Computed values

Task: estimate the PBEsol on HSE06 geometries result for the Ti_Al–O_N center in wurtzite AlN (charge +1, spin 1/2, about Cs symmetry, nucleus: N with 3 Al at 1.88 to 1.89 Å and 1 Ti at 2.07 Å, 2.07 Å from the atom with the most spin).
Answer: isotropic ¹⁴N hyperfine coupling a -3.42 MHz, axial ¹⁴N hyperfine coupling b (A∥ = a + 2b) 1.59 MHz, quadrupole coupling eQVzz/h of ¹⁴N 0.25 MHz and net spin on the atom (in its Voronoi cell) 0.037 electrons